Simulation summary

Formula	Symmetry	Case	Theory	Remark	Net moment [μB/atom]
Mn₂ZnAl	P4/mmm	under uniaxial strain of +1.6% in the [001] direction, other dimensions fixed	DFT-PBEsol	-	1.3
Ni₂GeO₄F₂	Pnma	-	HSEsol	-	0.2
Co₃Au₃Sn₂	R3m	under 2 GPa	optB88-vdW	-	0.4
TiVO₄	Cmmm	+1.6% equibiaxial strain in (100), other strain components zero	PBE+U	-	0.2
SrRu₂Mn₂O₉	Cmcm	-	PBE+U	-	0.4
NaMgNdHg	F4̄3m	under uniaxial strain of +2% in the [001] direction, other dimensions fixed	DFT-PBEsol	not the ground state	1.0
Nd₂CuS₄	I4/mmm	-	DFT-r2SCAN	-	0.9
Ti₄CoNiCu₂	P4mm	biaxial ε∥ = +1.2%, (110) plane	DFT-PBE	-	0.1